Calculated properties

With rev-vdW-DF2, we obtain for CH2CH2OH adsorbed on Ru(0001) precovered with 1.3 cod per nm² (1.59 nm² cell, cod: 1,5-cyclooctadiene) an oxygen–hydrogen bond length in the adsorbate of 0.98 Å.